Simulation summary

Q: What does r2SCAN with spin–orbit coupling give for electrons in Ba₂LaZn₂TaO₈ (P4/mmm, No. 123) (remark: The undoped crystal's own electrons and holes change the coefficient by 10 μV/K or more up to 10¹⁸ per cm³ at 300 K, up to 10¹⁹ at 600 K and up to 10²⁰ at 900 K, and the second set's often at heavier doping and lower temperature too. Those values hang on the gap, and on giving electrons and holes the same relaxation time. r2SCAN usually makes a gap too narrow. HSE06 gives these bands a gap of 1.27 eV)?
A: The Seebeck coefficient α for a doping density of 1e+18/cm³ at 900 K is -47 uV/K, the Seebeck coefficient α for a doping density of 1e+19/cm³ at 900 K is -83 uV/K and the Seebeck coefficient α for a doping density of 1e+20/cm³ at 900 K is -143 uV/K.

Q: What does r2SCAN+U give for MnGa4O8 (C2/m) (at 300 K)?
A: The median heat-carrier speed in the most thermally conductive direction is 2.9 km s⁻¹ and the median lifetime of heat-carrying phonons along the direction of highest thermal conductivity is 9.6 ps.